Ge(111) slab with every first-layer Ge singly terminated by H, surface Ge atom (bonded to H and 3 Ge; level with the surface's top heavy atom; one of 9 alike)
functional: r2SCAN ΔSCF on r2SCAN+rVV10 geometries
remark: a 3p hole stands in for the 3d one
vacuum-referenced Ge 3d5/2 core-level binding energy calibrated against one experimental peak: 33.93 eV
Ge 3d5/2 BE shift from the substrate signal: 0.17 eV
initial-state part of BE(Ge 3d5/2) − BE(substrate Ge 3d5/2): -0.03 eV
Ge 3d5/2 core-level shift from the substrate line (final-state part only): 0.20 eV

Si0.5Ge0.5(100)-(2×1), with one H on each dimer atom, surface Ge atom (bonded to H, Si and Ge, and to Al of the adsorbate; 0.2 Å above the adsorbate-free surface's top heavy atom) beside reacted AlMe3 (split into C2H6Al (on Ge) and CH3 (on Si)), coverage 0.82 per nm²
functional: PBEsol ΔSCF on r2SCAN+rVV10 geometries
remark: its lab check passed, but had no case like this; one random arrangement of the alloy; a 3p hole stands in for the 3d one; other products may be lower
E$_{B}$(Ge 3d5/2) (adsorbate-free surface E$_{vac}$ = 0, calibrated to one experimental line): 33.52 eV
Ge 3d5/2 BE shift from the substrate signal: -0.17 eV

(101) surface of α-cristobalite SiO$_{2}$ with a single-silanol density of 4.9 nm⁻², Ge atom (bonded to 2 H, and to O of the surface) of intact adsorbed GeH2, at a coverage of 0.61/nm²
functional: r2SCAN ΔSCF on r2SCAN+rVV10 geometries
remark: its lab check passed, but had no case like this; a 3p hole stands in for the 3d one; at best metastable, as a reacted form is lower
E$_{B}$(Ge 3d5/2) (adsorbate-free surface E$_{vac}$ = 0, calibrated to one experimental line): 35.75 eV

bare Cu(111) surface, Ge atom (bonded to 3 H, and to 3 Cu of the surface; one of 2 alike) of intact adsorbed Ge2H6, at a coverage of 1.14/nm²
functional: RPBE ΔSCF on r2SCAN+rVV10 geometries
remark: its lab check passed, but had no case like this; partly dissociated, with a bond stretched by over 18%; a 3p hole stands in for the 3d one; at best metastable, as a reacted form is lower
binding energy of the Ge 3d5/2 photoemission line (zero at the Fermi level, calibrated using one measured line): 29.52 eV